Calculated properties

According to r2SCAN+rVV10, the Ta3MnRu2 (110) surface in P4/mmm (6.4 Å film) has an electron work function of 4.77 eV.
At the EAM (force field) level, the TiMo2 (11-20) surface in P-3m1 (8.8 Å film) shows a surface energy γ of 1.89 J m-2.
At the HSE06 level, Mo4InGeC2 in P-6m2 shows a near-Fermi-level density of states (DOS, window half-width ≈ 0.4 eV) of 0.437 states/eV per atom.
At the HSE06 level, a neutral Ru vacancy defect in Zr3RuFe2 in P4/mmm (24-atom cell, from the pure elements) (remark: doubtful: it includes the strain energy of another functional's geometry) shows an E_form of 2.06 eV.